Calculated properties

Q: What does r2SCAN with half a core hole give for an O atom (neighbours In at 2.12 Å (which has 6 O), In at 2.19 Å (6 O), In at 2.20 Å (6 O)) in non-crystalline In–Ga–Zn oxide with [In]:[Ga]:[Zn] = 10:1:1 (defect-free, quenched sample 1, 1 eV broadening, energy scale calibrated to ZnO's measured peak) (remark: such values missed their lab check; a learned potential made the glass)?
A: The onset of the O K-edge absorption (where the cross-section reaches 0.25 Mb) is 530.99 eV, the centroid of the O K-edge absorption (over 528 to 548 eV) is 538.28 eV, the peak energy of the O K-edge absorption (1st of 2 peaks) is 533.4 eV and the peak energy of the O K-edge absorption (2nd of 2 peaks) is 537.5 eV.

Q: What does transition-state theory on rev-vdW-DF2//r2SCAN+rVV10 give for the reaction SiMe2(NMe2)2 → C6H17N2Si* + H* (by C-H scission; SiMe2(NMe2)2 = bis(dimethylamino)dimethylsilane) on bare Co(0001) surface (0.84 nm² cell, gas at 10 Pa) (remark: this method missed its lab check on sticking probabilities; crowded by its periodic images)?
A: The Arrhenius activation energy of the reaction from the adsorbed state (250 °C) is 0.45 eV, the log10 of the rate constant of the reaction from the adsorbed state in s⁻¹ (250 °C) is 8.0, the log10 of the reverse rate constant in s⁻¹ (250 °C) is 5.8 and the log10 of the reaction probability per collision (250 °C) is -2.4.

Q: What does transition-state theory on r2SCAN+rVV10 give for the reaction InMe3 → InMe2* + Me* (InMe3 = trimethylindium) on bare TiN(100) slab (1.16 nm² cell, gas at 10 Pa) (remark: this method missed its lab check on sticking probabilities; a structure isn't fully relaxed; the product can fall back, so it assumes a further step that takes 1 s)?
A: The log10 of the net rate per site in s⁻¹, ignoring competing reactions (150 °C) is -2.5, the log10 of the net rate per site in s⁻¹, ignoring competing reactions (250 °C) is -2.7, the log10 of the net rate per site in s⁻¹, ignoring competing reactions (350 °C) is -4.5 and the log10 of the net rate per site in s⁻¹, ignoring competing reactions (450 °C) is -5.8.

Task: estimate the LDA result for perovskite SrTiO3 with 1 Al for Ti and 1 Ta for Ti in 8 formula units (lowest arrangement found, stress-free, space group Pm, pseudocubic axes a ≤ b ≤ c) (remark: the same calculation in PBEsol on the r2SCAN+rVV10 structure missed its lab check).
Answer: optical permittivity along a 5.75, optical permittivity along b 5.75 and optical permittivity along c 5.88

Q: What does HSE06 give for an O atom (bonded to 2 Si at 1.62 to 1.63 Å with an angle of 120°; 2.7 Å from the defect's centre; 5.8 Å into the amorphous SiO2 from the interface) at an O vacancy (charge 0; 5.1 Å into the amorphous SiO2 from the interface) in a stack of SiO2 on Si(111) (remark: one small model of the interface)?
A: The intrinsic-atomic-orbital (IAO) charge of O (ground state) is -0.92 e.

Task: estimate the r2SCAN+rVV10 result for pseudomorphic Au on Pd(100) (3 monolayers) (remark: the slab's magnetism may be an artefact).
Answer: work function 5.29 eV, shortest distance from the first layer to substrate Pd 2.84 Å, Bader charge per atom of the first layer -0.03 e, magnitude of the top layer's Hirshfeld spin moment per atom 0.00 μB and top layer's d-band centre relative to the Fermi level -3.66 eV

Q: What does rev-vdW-DF2 give for the bond-scission step acac(ad) → CH3CCHC(CH3)O(ad) + O(ad) on the Mo(110) facet (acac: acetylacetonate) (remark: not checked against measurements)?
A: The reaction energy (each species adsorbed separately) is -1.75 eV.

Q: What does transition-state theory on optB88-vdW//r2SCAN+rVV10 give for the reaction [CH3O3S]* + MoO2Cl2 → Cl* + [CH3O3S]MoO2Cl at a full inhibitor layer of methanesulfonic acid (bound by MeSO3H + OH* → CH3SO3* + H2O; 3.6 per nm²), less one molecule per cell, on amorphous Al2O3 surface bearing 7.2 OH groups per nm² (1.11 nm² cell, gas at 10 Pa) (remark: not checked against measurements; one patch of a glass that a learned potential made; the slab has a lower form; with estimated vibrations)?
A: The log10 of the net rate per site in s⁻¹, ignoring competing reactions (250 °C) is -4.8, the log10 of the net rate per site in s⁻¹, ignoring competing reactions (400 °C) is -3.8 and the log10 of the net rate per site in s⁻¹, ignoring competing reactions (550 °C) is -3.2.

Task: estimate the PBEsol result for gallium hopping between interstitial positions in zincblende Si0.5Ge0.5 (an ordered alloy, path: the lowest for long-range travel, charge +1) (remark: not checked against measurements).
Answer: lowest principal value of the saddle's elastic dipole less the ground state's orientation average (positive if it expands the crystal) -7.6 eV, middle principal value of the saddle's elastic dipole less the ground state's orientation average (positive if it expands the crystal) 6.2 eV and highest principal value of the saddle's elastic dipole less the ground state's orientation average (positive if it expands the crystal) 6.2 eV

Q: What does PBE0-D3(BJ) on r2SCAN+rVV10 geometries give for one CO2 molecule in a-Si4O5N2 (at one cell's bottleneck, in a ring of 6 Si, 3 N and 3 O atoms, centred 1.77 Å from the nearest atom of the undisturbed glass, closest contact C to O 2.40 Å) (remark: not checked against measurements; a learned potential made the glass; for the intact gas, which may also react with the glass)?
A: The barrier to permeation (highest point of the easiest path through the glass, relative to the free gas) is 1.42 eV and the barrier to diffusion (highest point of the easiest path through the glass, relative to the lowest site) is 1.86 eV.

Task: estimate the r2SCAN result for an O atom (bonded to 2 In and 1 Ga; 2.85 Å from the defect) at an O vacancy holding one H (charge +1; as H on metal; the missing O was bonded to 2 In and 1 Ga; nearest metals Ga at 1.6 Å, In at 2.1 Å, In at 2.9 Å, In at 3.1 Å and Ga at 3.2 Å) in non-crystalline In–Ga–Zn oxide with [In]:[Ga]:[Zn] = 4:2:3 (remark: not checked against measurements; a learned potential made the glass; without the cell's charged background, about 0.2 eV higher per unit of positive charge; with the core hole its sign may differ).
Answer: initial-state O 1s binding-energy shift (relative to its element's mean in the defect-free film) -0.48 eV and initial-state O 1s binding-energy shift (relative to the same atom without the defect) 0.03 eV

Task: estimate the ωB97X-D3(BJ) result for gaseous TiCl2(OH)⁻ (triplet, anion of: dichloro(hydroxo)titanium) (remark: a structure keeps a stray imaginary mode).
Answer: Hirshfeld charge on the Ti atom 0.15 e, Hirshfeld charge on each Cl atom -0.42 e, Hirshfeld charge on the hydroxo ligand -0.30 e, Hirshfeld spin population on the Ti atom 1.88, Hirshfeld spin population on each Cl atom 0.05 and Hirshfeld spin population on the hydroxo ligand 0.02

Task: estimate the r2SCAN result for F bound to the Ta vacancy in TaSi2 [No. 180] (F next to 2 Si) (remark: rough, from a coarse k-mesh).
Answer: relaxation volume 1.8 Å³

Task: estimate the binary-encounter-Bethe (BEB) theory on Hartree-Fock orbitals with an ωB97M-V threshold result for gaseous [LiBr]2 (name: lithium bromide dimer) (remark: not checked against measurements).
Answer: total electron-impact ionization cross section at 10 eV 0.00583 Å², total electron-impact ionization cross section at 12 eV 1.01 Å², total electron-impact ionization cross section at 15 eV 3.59 Å², total electron-impact ionization cross section at 20 eV 6.79 Å², total electron-impact ionization cross section at 30 eV 10.1 Å² and total electron-impact ionization cross section at 50 eV 11.9 Å²

Q: What does r2SCAN-D4//ωB97X-D3(BJ) give for dissociative electron capture by gaseous IrH2Cl2 to give IrH2Cl + Cl⁻ (remark: not checked against measurements)?
A: The thermochemical threshold energy at 0 K is 0.11 eV.

Task: estimate the HSE06 (partly with r2SCAN force constants) + T-matrix result for substitutional cobalt in Si (neutral, 1 unpaired electron) (remark: not checked against measurements; leaves out scattering by the defect's spin or reorientation; rough, as its electronic state depends on the k-points).
Answer: resonant phonon-scattering frequency 2.0 THz